As3 Cu1 Ti5 (space group P6_3/mcm) by PBE → magnetic moment 0.00 μB per atom
BaLa3Cr3TiO12 (space group Pmmm) by r²SCAN+U → magnetic moment 0.00 μB per atom
H2 K3 P1 Zn1 (space group Imm2) by r²SCANh → magnetic moment 0.00 μB per atom
Br3 Cs1 Pd1 (space group Pm-3m) by r²SCAN+rVV10 → magnetic moment 0.00 μB per atom
cubic perovskite CsYbF3 (space group Pm-3m) by r²SCAN+rVV10 → magnetic moment 0.00 μB per atom
Co1 Mo1 O6 Te1 (space group P2_12_12) by r²SCAN+U+rVV10 → magnetic moment 0.00 μB per atom
cesium hexabromotungstate(IV) (space group I4/mmm) by r²SCAN+rVV10 → magnetic moment 0.00 μB per atom
Cr1 S3 V1 (space group R-3) by r²SCAN+rVV10 → magnetic moment 0.00 μB per atom
Bi1 H1 Sr2 (space group P4/nmm) by r²SCAN → magnetic moment 0.00 μB per atom
titanium diphosphide (space group C2/m) by r²SCAN → magnetic moment 0.00 μB per atom
AlF3 (space group Cmmm) by HSE06 → magnetic moment 0.00 μB per atom
Ba2Bi2Se2S3 (space group Amm2) by r²SCAN+rVV10 → magnetic moment 0.00 μB per atom
SbC2H5Cl2 (space group P-1) by r²SCAN+rVV10 → magnetic moment 0.00 μB per atom
Th2NiC3 (space group Immm) by r²SCAN → magnetic moment 0.00 μB per atom
Be4 Ce1 N4 (space group I4/m) by PBE → magnetic moment 0.00 μB per atom
Ge1 Lu2 O1 (space group P4/nmm) by HSE06 → magnetic moment 0.00 μB per atom
Ac1 Ni2 Sn2 (space group I4/mmm) by r²SCAN → magnetic moment 0.00 μB per atom
H1 La1 Te1 (space group P-6m2) by r²SCAN+rVV10 → magnetic moment 0.00 μB per atom
Fe1 Mn1 Si1 (space group Pnma) by r²SCAN (remark: the magnetic order is undecided) → magnetic moment 1.68 μB per atom
chloroform (space group Pnma) by r²SCAN+D4 → magnetic moment 0.00 μB per atom
Br6 Cr1 K1 Mn1 (space group Pc) by r²SCAN+U → magnetic moment 0.89 μB per atom
B2 Os7 Zn1 (space group P-3m1) by PBE → magnetic moment 0.00 μB per atom
Rb1 Se3 Ta1 (space group Cmc2_1) by HSEsol → magnetic moment 0.00 μB per atom
Mn1 O3 Rb2 (space group Cmcm) by r²SCAN+U → magnetic moment 0.00 μB per atom